Computed values

CCSD(T) with measured sublimation enthalpies run on the reaction MoF5(g) + 5/3 NH3(g) → Mo(s) + 5/6 N2(g) + 5 HF(g) finished: reaction enthalpy at 298 K = -0.29 eV